{"formula": "non-crystalline HfO2 with 6.7 surface OH groups per square nanometer", "case": "reaction O-[C3H9Si]* + ZrCp(NMe2)3 → O-Zr(C5H5)(NMe2)2* + [C3H9Si]NMe2 (ZrCp(NMe2)3 = (cyclopentadienyl)tris(dimethylamido)zirconium) at a full inhibitor layer of (dimethylamino)trimethylsilane (bound by SiMe3(NMe2) + H* → SiC3H9* + C2H7N; 2.5 per nm²), less one molecule per cell,, 1.19 nm² cell", "xc": "ωB97M-V//r2SCAN+rVV10", "remark": "not checked against measurements; one patch of a glass that a learned potential made", "reaction energy from the separated reactants to the adsorbed products [eV]": -1.52, "ΔE_rxn (separated reactants → separated products) [eV]": -0.78}